Calculated properties

We ran r²SCAN+rVV10 on Cs3NaU3Se8 in R-3m and found that its formation energy is -1.56 eV per atom.
We ran r²SCAN+rVV10 on CdTe in Pmmn and found that its formation energy is -0.43 eV per atom. In experiments on CdTe (β, F-43m), the formation enthalpy is -100 kJ/mol.
When C$_{12}$H$_{15}$ClO$_{3}$ in P2$_{1}$ is calculated with r²SCAN+rVV10, the formation energy is -0.28 eV per atom.
When Ba$_{2}$Ca$_{2}$P$_{2}$S in I4/mmm is calculated with r²SCAN+rVV10, the formation energy is -1.46 eV per atom.